1. slab model of the orthorhombic Pbcn Hf0.5Zr0.5O2 (101) surface (free-standing, 7 cation layers), indexed with a = 4.9 Å, b = 5.7 Å, c = 5.2 Å, alternating Hf/Zr layers, no adsorbates: r²SCAN+rVV10 (remark: not checked against measurements) effective coordination number in cation layer 1 from the surface, averaged over both faces 5.0, effective coordination number in cation layer 2 from the surface, averaged over both faces 5.4, effective coordination number in cation layer 3 from the surface, averaged over both faces 5.8, effective coordination number in cation layer 4 from the surface, averaged over both faces 5.9